ordered Sn₀.₅Ge₀.₅BiSbS₄ (P2) | r²SCAN | computed band gap 0.00 eV
Sb2Te3, sheet | GGA-PBEsol | computed band gap 0.69 eV
BiSbSe₃, nanosheet | optB86b-vdW | computed band gap 0.64 eV
TiSTe, sheet, +1% biaxial strain in its plane | GGA-PBE | computed band gap 0.00 eV
STeW (P-3m1), biaxial ε∥ = -1.5%, (0001) plane | PBE0 | computed band gap 1.32 eV
rock-salt NTi, +2% (001) biaxial strain, out-of-plane dimension fixed | SCAN | computed band gap 0.00 eV [measured: unstrained NTi (rock-salt (B1), Fm-3m): band gap = 0 eV (a metal, no gap)]
AlB₂N₃ (Imm2), shear strain of +1.5% between the [010] and [001] directions | HSE06@PBE | computed band gap 4.43 eV
Ba3Hf2SnO9 (P4/mmm) | LDA | computed band gap 2.22 eV